Simulation summary

HISS predicts that a Ge dangling bond back-bonded to three O atoms near the GeO$_{2}$/Ge(110) interface (2.0 Å into the a-GeO$_{2}$ from interface 2) (remark: one site in one model; shallow levels aren't counted) has a stable charge with the Fermi level at the VBM of Ge of 1 e and a stable charge with the Fermi level at the CBM of Ge of -1 e.